Simulation summary

With DFT-PBEsol, we obtain for Pt4CuAl3 (space group Pmmm) an energy of formation of -0.8 eV/atom.

With SCAN+rVV10, we obtain for ordered Ta0.5Nb0.5N (space group Pmm2) (superlattice with 1/1 periodicity) (remark: doubtful: it includes the strain energy of another functional's geometry) an energy of formation of -1.4 eV/atom.

Calculations on LiCa2CuO4 (space group P4/mmm) with DFT-r2SCAN yield an energy of formation of -2.3 eV/atom.

With mBEEF, we obtain for ScAlTe2 (space group P-6m2) (2 + 2 superlattice) an energy of formation of -0.7 eV/atom.

With MS-B86bl, we obtain for MgZnPb2Bi4 (space group P4/mmm) (2 + 2 superlattice) (remark: doubtful: it includes the strain energy of another functional's geometry) an energy of formation of 0.1 eV/atom.

Calculations on Zn2Cd2S2SeTe (space group C2) (1 + 1 superlattice) with revTPSS (remark: doubtful: it includes the strain energy of another functional's geometry) yield an energy of formation of -0.5 eV/atom.

With DFT-r2SCAN, we obtain for Ti3Zn (space group Pm-3m) an energy of formation of -0.1 eV/atom.

Calculations on ordered Hf0.25Zr0.25Ti0.5Te2 (space group P2/m) (superlattice with 1/1 periodicity) with HSE06+D3(BJ) (remark: doubtful: it includes the strain energy of another functional's geometry) yield an energy of formation of -0.9 eV/atom.

With optB88-vdW, we obtain for Ag2SnAsSe4 (space group P1) (remark: doubtful: it includes the strain energy of another functional's geometry) an energy of formation of -0.2 eV/atom.

Calculations on W4B3C3 (space group Amm2) (1 + 1 superlattice) with PET-OMat-S (machine-learned potential) yield an energy of formation of 0.3 eV/atom.

With DFT-HSE06, we obtain for PtGeTe (space group P213) an energy of formation of -0.6 eV/atom.

Calculations on Ti2Co4CuRh (space group P4/mmm) (2 + 2 superlattice) with DFT-r2SCAN (remark: doubtful) yield an energy of formation of -0.3 eV/atom.

Calculations on Hf2CTe (space group R3m) with DFT-PBEsol yield an energy of formation of -0.9 eV/atom.

With WC, we obtain for TaMoC2 (space group P-6m2) (superlattice with 1/1 periodicity) (remark: doubtful: it includes the strain energy of another functional's geometry) an energy of formation of -0.3 eV/atom.

With DFT-HSE06, we obtain for CsPbP (space group R3m) an energy of formation of -0.3 eV/atom.

With r2SCAN+D3(BJ), we obtain for ordered Ti2Al0.5Ga0.5O (space group P-6m2) (superlattice with 1/1 periodicity) an energy of formation of -1.6 eV/atom.

Calculations on LaCuAu2 (space group Cmcm) with WC (remark: doubtful: it includes the strain energy of another functional's geometry) yield an energy of formation of -0.5 eV/atom.

Calculations on In2Al2PNSb2 (space group Pmm2) (superlattice with 1/1 periodicity) with DFT-PBEsol yield an energy of formation of 0.0 eV/atom.

With r2SCAN+D3(BJ), we obtain for a sheet of Sb2S2Te an energy of formation of -0.1 eV/atom.

Calculations on Hf6FeSe2 (space group P-62m) with SCAN+rVV10 yield an energy of formation of -0.6 eV/atom.

Calculations on MoWV8 (space group P4/n) (2 + 2 superlattice) with DFT-r2SCAN yield an energy of formation of 0.0 eV/atom.

With DFT-r2SCAN, we obtain for CoPt2 (space group I4/mmm) an energy of formation of -0.2 eV/atom.

Calculations on YSi3 (space group Cmcm) with AM05 (remark: doubtful: it includes the strain energy of another functional's geometry) yield an energy of formation of -0.5 eV/atom.

Calculations on Ti2Ta2Ru2Co3Ni3 (space group R3m) (superlattice with 2/2 periodicity) with MACE-MPA-0 (machine-learned potential) yield an energy of formation of -0.3 eV/atom.

With RPA@r2SCAN, we obtain for RuC2 (space group Pmmn) an energy of formation of 0.6 eV/atom.

Calculations on ordered Cs0.5Rb0.5CN (space group Pc) (superlattice with 2/2 periodicity) with DFT-PBEsol yield an energy of formation of -0.2 eV/atom.

With DFT-r2SCAN, we obtain for Ni2GaSnAl (space group P2/m) (superlattice with 1/1 periodicity) an energy of formation of -0.4 eV/atom.

Calculations on YGaGe (space group P2/c) (superlattice with 2/2 periodicity) with DFT-r2SCAN yield an energy of formation of -0.7 eV/atom.

Calculations on InAl2NAs2 (space group P3m1) with optB88-vdW (remark: doubtful: it includes the strain energy of another functional's geometry) yield an energy of formation of -0.4 eV/atom.

With DFT-HSE06, we obtain for Zr2InGa (space group Cmmm) (remark: doubtful: it includes the strain energy of another functional's geometry) an energy of formation of -0.5 eV/atom.

With MS1, we obtain for ordered Hf0.5Zr0.5NiSiGe (space group Pmm2) (superlattice with 1/1 periodicity) (remark: doubtful: it includes the strain energy of another functional's geometry) an energy of formation of -0.6 eV/atom.

With DFT-PBEsol, we obtain for Ti6AlSn (space group P-3m1) (superlattice with 2/2 periodicity) an energy of formation of -0.3 eV/atom.